Compound; Symmetry; Theory; Range-separation parameter [Å⁻¹]
AgBSe2; I-42d; a fit to the RPA's screening (on r2SCAN's bands); 1.30
Ca2AsI; R-3m; a fit to the RPA's screening (on r2SCAN's bands); 1.18
PbHf2O5; C2/m; a fit to the RPA's screening (on r2SCAN's bands); 1.38
CsSnBrCl2; P4/mmm; a fit to the RPA's screening (on r2SCAN's bands); 1.06
KInBr2; Pnma; a fit to the RPA's screening (on r2SCAN's bands); 1.13
TlCaBr3; Cmcm; a fit to the RPA's screening (on r2SCAN's bands); 1.19